When C6H16Al2Cl4N2 (space group P-1) (+1% axial strain along [010] at fixed cross-section) is calculated with HISS, the theoretical energy band gap is 7.71 eV.

We ran TASK on Ga3InPSb3 (space group Amm2) (under biaxial strain of -3% in the (100) plane) and found that its theoretical energy band gap is 0.56 eV.

When ZnMn6Ge (space group P-6m2) is calculated with DFT-LDA, the theoretical energy band gap is 0.00 eV.

When MoV2Ge2 (space group P4/mbm) (under biaxial strain of +2% in the (110) plane) is calculated with vdW-DF3-opt1, the theoretical energy band gap is 0.00 eV.

We ran DD-r²SCANH on Al2GaScN4 (space group Pm) (Pm ordering, 62% unlike pairs) and found that its theoretical energy band gap is 5.07 eV.

We ran HSE06 hybrid DFT on In3Pd2Y3 (space group P-62m) (under biaxial strain of -1.6% in the (0001) plane) and found that its theoretical energy band gap is 0.00 eV.

When Tl3La4 (space group R-3) is calculated with HISS, the theoretical energy band gap is 0.00 eV.

When Fe2ScO (space group I41/amd) (on the lattice of Fe2InO) is calculated with DFT (PBEsol), the theoretical energy band gap is 0.00 eV.

When AgScCaTe3 (space group Cmcm) (same cell size and shape as SrScAgTe3) is calculated with HSE06 hybrid DFT, the theoretical energy band gap is 1.08 eV.

We ran r2SCAN meta-GGA on In5SbAs4 (space group I4/mmm) (at a pressure of 0.5 GPa) and found that its theoretical energy band gap is 0.00 eV.

When Au4HfScSi2 (space group Amm2) (same cell size and shape as ScHfPt4Si2) is calculated with HSE06 hybrid DFT, the theoretical energy band gap is 0.00 eV.

When InAgTi6 (space group Pm-3) (at a pressure of 1.5 GPa) is calculated with r2SCAN meta-GGA, the theoretical energy band gap is 0.00 eV.

We ran HISS on Fe5Cd (space group Cmmm) (on the lattice of Fe5Zn) (remark: doubtful: it relaxed to a cell whose proportions differ from the given one's by over 8%) and found that its theoretical energy band gap is 0.00 eV.

We ran HSE06 hybrid DFT on Ti2TaC (space group Cmmm) and found that its theoretical energy band gap is 0.00 eV.

We ran BLYP on Pb2TiLiO6 (space group R3) (+3% axial strain along [1-100] at fixed cross-section) and found that its theoretical energy band gap is 0.00 eV.

When AsF3 (space group P63/mmc) is calculated with rSCAN, the theoretical energy band gap is 3.35 eV.

We ran DSH on C12H10Cl2ZnN2O4 (space group P-1) and found that its theoretical energy band gap is 5.60 eV.

When InPt7 (space group Fm-3m) is calculated with HISS, the theoretical energy band gap is 0.00 eV.

We ran DSH on YLuH2O2S2 (space group Pm) (+2.4% biaxial strain in the (001) plane, other dimensions held) and found that its theoretical energy band gap is 4.57 eV.

When Al2Cu2NiPtTi2 (space group P-4m2) is calculated with WC, the theoretical energy band gap is 0.00 eV.

When C2H8N2 (space group P21/c) (at a pressure of 4 GPa) is calculated with HSE06+D3, the theoretical energy band gap is 6.24 eV.

We ran r2SCAN meta-GGA on CrSc3N (space group Pm-3m) (remark: not the ground state) and found that its theoretical energy band gap is 0.00 eV.

We ran DFT-LDA on Mo2VTi2 (space group R-3m) and found that its theoretical energy band gap is 0.00 eV.

When Hf5Zn3 (space group P4/mmm) (-3% biaxial strain in the (001) plane) is calculated with DFT (PBEsol), the theoretical energy band gap is 0.00 eV.